According to HSE06 on r2SCAN geometries, an In atom (bonded to 6 O; 3.78 Å from the defect) at an O vacancy holding one H (charge -1; as H on metal; the missing O was bonded to 2 Ga and 1 Zn; nearest metals Ga at 1.5 Å, Ga at 1.5 Å, Zn at 2.0 Å, Zn at 3.8 Å and In at 3.8 Å) in glassy InGaZnO4 (remark: such values missed their lab check, which had only other elements; a learned potential made the glass; metals trap two of the electrons, and in HSE06 such forms are almost never as stable as charge +1; the sign means little, as η is near 1) has a nuclear quadrupole interaction constant C_Q(¹¹⁵In) of -244 MHz.
According to r2SCAN with HSE06 band edges, an interstitial tungsten atom (W_i) in normal spinel Al2MgO4 (remark: a lower state may be missing) has a lower limit of the stable charge states of -2 e.
At the HSE06 on r2SCAN geometries level, a single interstitial Ni atom in a-HfAl2O5 (charge -1, Fermi level at mid-gap, mean over cells' lowest sites) (remark: not checked against measurements; a learned potential made the glass; the glass settled further in some cells) shows an incorporation energy relative to an isolated Ni atom of -0.15 eV.
According to HSE06 ΔSCF on r2SCAN geometries, a tin dopant on a cadmium site (Sn_Cd) in zincblende CdTe in #216 (charge 0, atom: Te with 3 Cd at 2.83 Å and 1 Sn at 3.06 Å, 3.1 Å from the defect) (remark: such values missed their lab check, which had only other elements) has a Te 3d binding energy shift with respect to the pristine bulk of -0.27 eV.
At the HSE06 on r2SCAN+rVV10 geometries level, polar orthorhombic (Pca21) Hf0.5Zr0.5O2 with Gd on 12.5% of the cation sites and F on 6.25% of the anion sites (stress-free, one quasi-random Hf14Zr14Gd4O60F4 cell, uniform polarization reversal with oxygen crossing the cation planes, through Pbcm) (remark: not checked against measurements) shows a ferroelectric switching barrier of 164.4 meV per formula unit.
According to HISS, the beryllium-vacancy pair (Be_Ga–Va_Ga) in wurtzite GaN in #186 (net spin 3 μB at charge -1 and 2 μB at charge -2, in a metastable form at charge -2) (remark: the spin is unsure; such values missed their lab check) has a reorganization energy in charge state -1, from the optimized geometry of charge state -2 of 0.69 eV, a Huang–Rhys factor for lattice relaxation after the charge-state change -2 → -1, evaluated in charge state -1 of 16, an effective phonon energy at charge -1, -1/-2 configuration coordinate of 37 meV, a reorganization energy in charge state -2, from the optimized geometry of charge state -1 of 0.72 eV, a Huang–Rhys factor for lattice relaxation after the charge-state change -1 → -2, evaluated in charge state -2 of 16 and an effective phonon energy at charge -2, -1/-2 configuration coordinate of 40 meV.
According to RPBE//rev-vdW-DF2, dissociation of adsorbed H2O into OH* and H* on Al-terminated ZrAl3(110) (D0₂₃ structure) (remark: not checked against measurements) has an energy of reaction with all species adsorbed separately of -1.21 eV.
According to HSE06 on r2SCAN+rVV10 geometries, Ga-doped tetragonal (P42/nmc) Hf0.5Zr0.5O2 with Ga on 12.5% of cation sites and compensating vacancies on 3.12% of O sites (clamped to the polar phase's (001) plane at 0% biaxial strain, in its own lowest orientation, one quasi-random Hf14Zr14Ga4O62 cell) (remark: the same calculation in r2SCAN+rVV10 missed its lab check; the tetragonal cell is distorted, and is tetragonal only on average) has an energy relative to the polar orthorhombic Pca2_1 film of -16.5 meV per formula unit.
At the PBEsol on HSE06 geometries level, the hafnium-vacancy pair (Hf_Y–Va_O) in cubic Y2O3 (charge 0, spin 1/2, on the Y site with 6 O at a mean 2.28 Å, about C1 symmetry, nucleus: O with 4 Y at 2.24 to 2.31 Å, 4.46 Å from the atom with the most spin) shows a Fermi contact hyperfine coupling a_iso of ¹⁷O of -5.80 MHz, a uniaxial hyperfine constant b of the oxygen-17 nucleus (A∥ = a + 2b) of -1.61 MHz, a ¹⁷O quadrupolar coupling constant C_Q of -0.77 MHz and a site spin magnetisation (Voronoi-cell integration) of 0.035 electrons.
At the ωB97M-V/SMD//B3LYP-D4 level, the Si–N bond-breaking reaction of the SiCN model cluster Si(CH2SiH3)(OH)2-NHSiH3 with HO2⁻ (O–O bond retained) in water (3 further explicit waters, etchant at 1 mol/L, associative path) (remark: this method missed its lab check) shows a G_rel of the product complex (25 °C, reference: infinitely separated reactants) of -16.8 kJ mol⁻¹.
According to LAK on r2SCAN geometries, a Ga atom (bonded to 4 O; to 5 O without the defect; 3.65 Å from the defect) at interstitial H (charge -1; as H on metal; nearest metals Ga at 1.6 Å, Ga at 2.7 Å, Zn at 3.0 Å, Zn at 3.0 Å and Ga at 3.1 Å) in gallium zinc oxide (amorphous, 2 Ga per 1 Zn) (remark: such values missed their lab check; a learned potential made the glass; usually not the lowest form at this charge) has a ⁷¹Ga NMR quadrupolar coupling parameter C_Q of -9.0 MHz.
At the r2SCAN molecular dynamics level, the recoil ejection of H from the surface of HBr/Si(100) at a coverage of 1.7 HBr per nm² (starting from the clean p(2×2) buckled-dimer surface) (kick along the outward normal to the H atom, which has 1 H-Si bond to the surface and lies 0.64 Å below the highest atom, 1.18 nm² cell at 0 K, one trajectory after a recoil of 3.7 eV) shows a ΔE_pot at 2.14 fs of 1.11 eV, a ΔE_pot at 4.96 fs of 2.51 eV, a ΔE_pot at 9.24 fs of 3.13 eV and a ΔE_pot at 15.34 fs of 3.38 eV.